| compound | symmetry | theory | formation enthalpy [eV atom⁻¹] |
|---|---|---|---|
| AgIrF6 | P42/mcm | PBE | -1.40 |